H-saturated Si(100)-2×1 (two H per dimer, one on each Si), band of the bend of CH bonded to two C (mixed with the C-C stretch of CH bonded to two C; bend of CH bonded to two C and Si; the 4th highest in wavenumber of 7 such; one mode per cell) at the reacting site after the step Si-H* + CoCp2 → Si-C5H5* + CoH(C5H5), simulation cell of 1.2 nm² / r2SCAN+rVV10 (remark: the product may have lower forms) / ν̃_harm: 978 1/cm / ν̃_harm with H replaced by ²H: 772 1/cm
anatase titania (space group I41/amd), complex formed by the H interstitial and Y replacing Ti, charge 0, C1 but nearly Cs symmetry, local vibrational mode: the highest of 2, mainly a stretch of O-H / RPBE at r2SCAN's lattice / ν_harm: 3562 1/cm
alpha-cristobalite SiO2 (101) surface carrying 4.9 × 10¹⁴ single silanols/cm², band of the Hf-O stretch of O bonded to Hf and Si (mixed with the Si-O stretch of O bonded to Hf and Si; one mode per cell) at the reacting site after the step Hf-O-H* + SiMe3(NMe2) → Hf-O-SiMe3* + HNMe2 (earlier: HfCl4 binds at O-H and loses Cl as HCl, then H2O replaces the grafted group's Cl with OH, releasing HCl (three times)), simulation cell of 1.6 nm² / PBEsol (remark: such values missed their lab check in r2SCAN+rVV10; another conformer than in r2SCAN+rVV10; the product may have lower forms) / ν̃_harm: 407 1/cm
cubic boron arsenide (space group F-43m), complex formed by the H interstitial and Si replacing B, charge 0, C3v symmetry, local vibrational mode: the 2nd highest of 4, a bend or wag of H across its bond to Si, 2-fold degenerate / HSE06 at r2SCAN's lattice / harmonic wavenumber for a supercell of 64 lattice sites with single-k-point sampling: 1124 1/cm
clean Ru(0001), band of the C-O stretch of CO bonded to Ni and Ru (2 modes per cell) at the reacting site after the step Ni(CO)4 → Ni(CO)3* + CO*, simulation cell of 1.0 nm² / r2SCAN+rVV10 (remark: such values missed their lab check in r2SCAN+rVV10; the product may have lower forms) / mean harmonic wavenumber weighted by IR intensity: 1915 1/cm
adsorbate-free Ge(100) with tilted dimers in a p(2×2) arrangement, band of the C-H stretch of CH2 bonded to C and N (the lower in wavenumber of 2 such; one mode per cell) at the reacting site after the step Hf(NEtMe)4 → Hf(NEtMe)3* + NEtMe*, simulation cell of 1.3 nm² / PBEsol (remark: another conformer than in r2SCAN+rVV10; the product may have lower forms) / ν̃_harm: 2822 1/cm
(0001)-oriented α-Al2O3 with a hydroxylated surface (15.3 bridging OH sites/nm²), band of the bend of OH bonded to two Al (the 2nd highest in wavenumber of 3 such; 3 modes per cell) at the reacting site after the step Ru(chd)(CO)3 → Ru(chd)(CO)2* + CO (chd = 1,3-cyclohexadiene), simulation cell of 1.4 nm² / rev-vdW-DF2 (remark: such values missed their lab check in r2SCAN+rVV10; the product may have lower forms; less sure, as it couples to atoms that were held) / mean harmonic wavenumber weighted by IR intensity: 802 1/cm
a-InGaZnO4 with 6.9 surface OH sites per nm², band of the Ga-O stretch of OH bonded to Ga (the higher in wavenumber of 2 such; one mode per cell) at the reacting site before the step O-H* + WF6 → O-WF5* + HF, simulation cell of 1.2 nm² / PBEsol (remark: such values missed their lab check in r2SCAN+rVV10; one small patch, and a learned potential made the glass) / ν̃_harm: 669 1/cm
cubic diamond (carbon), complex formed by a C interstitial and a substitutional S atom, charge +2, C1 symmetry, local vibrational mode: the 2nd highest of 3 found about its light atoms, mostly of atoms other than the defect's C / HSE06 at r2SCAN's lattice / ν_harm: 1560 1/cm
OH-covered monoclinic HfO2(-111) (2.3 terminal OH nm⁻², 2.3 bridging OH nm⁻²), band of the Hf-N stretch of NH bonded to C and Hf (mixed with the skeletal bend at C bonded to two C and N; skeletal bend at Hf bonded to N and six O; the lower in wavenumber of 2 such; one mode per cell) at the reacting site after the step OH* + aniline → NHPh* + H2O, simulation cell of 1.3 nm² / r2SCAN+rVV10 (remark: such values missed their lab check in r2SCAN+rVV10; the product may have lower forms; less sure, as it couples to atoms that were held) / ν̃_harm: 364 1/cm / ν̃_harm with H replaced by ²H: 350 1/cm
4H-SiC(0001) with each surface Si atom singly terminated by hydrogen, band of the antisymmetric Hf-N stretch of N bonded to two C and Hf (mixed with the rock of CH3 bonded to N; symmetric N-C stretch of CH3 bonded to N; 2 modes per cell) at the reacting site after the step Si-H* + Hf(NMe2)4 → Si-Hf(NMe2)3* + HNMe2, simulation cell of 1.0 nm² / r2SCAN+rVV10 (remark: the product may have lower forms) / mean harmonic wavenumber weighted by IR intensity: 549 1/cm / ν̃_harm with H replaced by ²H: 483 1/cm
bare Ir(111), band of the Ta-Cl stretch of Cl bonded to Ta (one mode per cell) at the reacting site after the step TaCl5 → TaCl4* + Cl*, 1.0 nm² cell / PBEsol (remark: such values missed their lab check in r2SCAN+rVV10; the product may have lower forms) / ν̃_harm: 375 1/cm